## gas-phase dissociation TiCp(NH2)3 → TiCp(NH2)2 + NH2
PBE0-D3(BJ)//ωB97X-D3(BJ) results
remark: not checked against measurements
bond dissociation energy at 0 K: 3.05 eV

## dissociation of SnF(OH)3 into Sn(OH)3 and F in the gas phase
ωB97M-V//ωB97X-D3(BJ) results
remark: not checked against measurements
bond dissociation energy at 0 K: 4.80 eV

## the gas-phase dissociation Zr(NH2)(NMe2) → Zr(NH2) + NMe2
r²SCAN-D4//ωB97X-D3(BJ) results
remark: not checked against measurements; a ground state's spin is unsure
bond dissociation energy at 0 K: 3.78 eV

## gas-phase dissociation TaCl4(OtBu) → TaCl4 + OtBu
B2GP-PLYP-D3(BJ)//ωB97X-D3(BJ) results
remark: not checked against measurements
bond dissociation energy at 0 K: 4.55 eV

## dissociation of BH2F into BHF and H in the gas phase
CCSD(T)//ωB97X-D3(BJ) results
remark: not checked against measurements
bond dissociation energy at 0 K: 4.46 eV

## gas-phase dissociation nOctSH → CH3CH2CH2CH2CH2CH2CH2CH2 + SH, parent molecule: 1-octanethiol
ωB97M-V//ωB97X-D3(BJ) results
remark: not checked against measurements
bond dissociation energy at 0 K: 3.17 eV

## the gas-phase dissociation InMe(NH3) → InMe + NH3
r²SCAN-D4//ωB97X-D3(BJ) results
remark: not checked against measurements
bond dissociation energy at 0 K: 0.37 eV

## gas-phase dissociation SiH2F(NsBu2) → SiH2(NsBu2) + F
ωB97M-V//ωB97X-D3(BJ) results
remark: not checked against measurements
bond dissociation energy at 0 K: 6.71 eV

## gas-phase dissociation In(OMe) → In + OCH3
PBE0-D3(BJ)//ωB97X-D3(BJ) results
remark: not checked against measurements
bond dissociation energy at 0 K: 3.23 eV

## cleavage of the P(OH)2–OH bond in gas-phase P(OH)3
r²SCAN-D4//ωB97X-D3(BJ) results
remark: not checked against measurements
bond dissociation energy at 0 K: 4.31 eV

## cleavage of the RhCl2–NH2 bond in gas-phase RhCl2(NH2)
ωB97M-V//ωB97X-D3(BJ) results
remark: not checked against measurements; unsure, as CCSD(T) disagrees; a ground state's spin is unsure
bond dissociation energy at 0 K: 1.96 eV

## dissociation of WCl3Br into WCl2Br and Cl in the gas phase
B2GP-PLYP-D3(BJ)//ωB97X-D3(BJ) results
remark: not checked against measurements
bond dissociation energy at 0 K: 3.95 eV

## gas-phase dissociation TaCl4(NEt2) → TaCl3(NEt2) + Cl
PBE0-D3(BJ)//ωB97X-D3(BJ) results
remark: not checked against measurements
bond dissociation energy at 0 K: 3.77 eV

## gas-phase dissociation TiF4(py) → TiF3(py) + F, py: pyridine
r²SCAN-D4//ωB97X-D3(BJ) results
remark: not checked against measurements
bond dissociation energy at 0 K: 5.62 eV

## cleavage of the GaCl2–NH2 bond in gas-phase GaCl2(NH2)
B2GP-PLYP-D3(BJ)//ωB97X-D3(BJ) results
remark: not checked against measurements
bond dissociation energy at 0 K: 3.69 eV

## the gas-phase dissociation TaF2(OH) → TaF(OH) + F
r²SCAN-D4//ωB97X-D3(BJ) results
remark: not checked against measurements; a ground state's spin is unsure
bond dissociation energy at 0 K: 6.51 eV